interstitial H near the SiO$_2$/Si$_{0.5}$Ge$_{0.5}$(001) interface, with the Si$_{0.5}$Ge$_{0.5}$ strained to Si (2.1 Å into the Si0.5Ge0.5 from interface 1, bonded to 2 Si at charge +1, bonded to 1 Si at charge -1) was studied in HSE (remark: one site in one model; includes a wider rearrangement of the stack; its depth differs with its charge; this method missed its lab check), where its effective correlation energy U_eff at charge state 0 equals -0.45 eV.
interstitial O in amorphous In-Ga-Zn oxide (In:Ga:Zn = 2:3:1) (at a site where it rests at charge 0 as a peroxide ion, with O bonded to Ga at 1.93 Å, In at 2.18 Å, In at 2.41 Å, and O bonded to Ga at 2.04 Å, Ga at 2.25 Å) was studied in HISS (remark: a learned potential made the glass; not checked against measurements, and a related check on crystals missed; a single hole may be bound too weakly; one site in one model), where its U_eff equals -0.68 eV.